DFT results

We ran r²SCAN on a neutral Sn monovacancy (V_Sn) (next to 4 Ge) in Sn2SiGe7 (Cm) (30-atom cell) and found that its density of states N(E) averaged over approximately E_F ± 0.4 eV is 0.213 states/eV per atom.